crystal; system; functional; remark; mean nearest-neighbour distance of beryllium [Å]; displacement Δr of Be relative to the host lattice site [Å]; mean NN distance dNN of the replaced atom (undoped host) [Å]
Be-doped BP (F-43m, 6.7×10²⁰ cm⁻³, 1.56% of B sites substituted); periodic array of neutral dopants, at the undoped r2SCAN lattice, site symmetry -43m; r2SCAN; not checked against measurements; 2.038; 0.00; 1.964